Calculated properties

AlMoTiC (P$\bar{3}$m1), (11$\bar{2}$0)-oriented surface, 4.5 Å thick film / GGA-PBEsol / avg. NN distance r$_{NN}$: 2.196 Å / height difference between the highest and lowest nuclei in the film: 3.306 Å / separation of the closest pair of atoms: 1.997 Å
C40 VSi2 (P6422), (0001) surface, 6.3 Å film / GGA-PBEsol / avg. NN distance r$_{NN}$: 2.481 Å / height difference between the highest and lowest nuclei in the film: 4.339 Å / separation of the closest pair of atoms: 2.433 Å
AlCrMo (I4mm), (1 1 0)-oriented surface, 6.5 Å thick film / GGA-PBEsol (remark: doubtful) / avg. NN distance r$_{NN}$: 2.480 Å / height difference between the highest and lowest nuclei in the film: 4.657 Å / separation of the closest pair of atoms: 2.392 Å
AgBP2S6 (C2), sheet, 3 layers / rVV10 / avg. NN distance r$_{NN}$: 2.058 Å / distance between the outermost atomic planes: 16.42 Å / average interlayer spacing: 6.388 Å
TaHfTe$_{4}$ (P2/m), nanosheet, layer count 1 / r2SCAN+D3(BJ) / avg. NN distance r$_{NN}$: 2.822 Å / distance between the outermost atomic planes: 3.584 Å / unit-cell parameter a: 3.823 Å / lattice constant b: 6.628 Å
FeCo, (110)-cut slab, approx. thickness 8 Å, Al instead of the outermost Fe / GGA-PBE / avg. NN distance r$_{NN}$: 2.412 Å / distance between the outermost atomic planes: 6.142 Å / nearest-neighbor distance between a substituted site and the rest of the film: 2.468 Å
ReMoS$_{4}$ (C2/m), nanosheet, layer count 1 / PBE+D3(BJ) / avg. NN distance r$_{NN}$: 2.391 Å / distance between the outermost atomic planes: 3.303 Å / unit-cell parameter a: 3.102 Å / lattice constant b: 5.493 Å
CuNi (Pm$\bar{3}$m), (1 1 0)-oriented surface, 10.0 Å thick film / GGA-PBE / avg. NN distance r$_{NN}$: 2.434 Å / height difference between the highest and lowest nuclei in the film: 8.132 Å / separation of the closest pair of atoms: 2.410 Å
SmPd2Ga2 (I4/mmm), (100) surface, 4.1 Å film / LDA / avg. NN distance r$_{NN}$: 2.555 Å / height difference between the highest and lowest nuclei in the film: 2.600 Å / separation of the closest pair of atoms: 2.440 Å
GeSiO$_{4}$ (Pmn2$_{1}$), (1 0 0)-oriented surface, 6.9 Å thick film / LDA / avg. NN distance r$_{NN}$: 1.748 Å / height difference between the highest and lowest nuclei in the film: 6.056 Å / separation of the closest pair of atoms: 1.640 Å
PdAsSe (P2$_{1}$3), (1 1 0)-oriented surface, 4.3 Å thick film / r²SCAN / avg. NN distance r$_{NN}$: 2.404 Å / height difference between the highest and lowest nuclei in the film: 3.618 Å / separation of the closest pair of atoms: 2.342 Å
Cu$_{2}$KRbO$_{4}$ (Amm2), (0 1 0)-oriented surface, 9.4 Å thick film / GGA-PBEsol / avg. NN distance r$_{NN}$: 2.023 Å / height difference between the highest and lowest nuclei in the film: 7.324 Å / separation of the closest pair of atoms: 1.817 Å
silver, (1 1 1)-oriented surface, 7.0 Å thick film / GGA-PBEsol / avg. NN distance r$_{NN}$: 2.852 Å / height difference between the highest and lowest nuclei in the film: 4.646 Å / separation of the closest pair of atoms: 2.852 Å
Fe$_{2}$Cr (P$\bar{3}$m1), (10$\bar{1}$0)-oriented surface, 10.3 Å thick film / GGA-PBEsol / avg. NN distance r$_{NN}$: 2.361 Å / height difference between the highest and lowest nuclei in the film: 8.964 Å / separation of the closest pair of atoms: 2.319 Å
Ga2Se2Te (R-3m), sheet, 1 layer / rev-vdW-DF2 / avg. NN distance r$_{NN}$: 2.611 Å / distance between the outermost atomic planes: 6.556 Å / unit-cell parameter a: 3.791 Å
CrNbC2 (P-6m2), (11-20) surface, 7.3 Å film / GGA-PBE (remark: doubtful) / avg. NN distance r$_{NN}$: 2.001 Å / height difference between the highest and lowest nuclei in the film: 5.899 Å / separation of the closest pair of atoms: 1.873 Å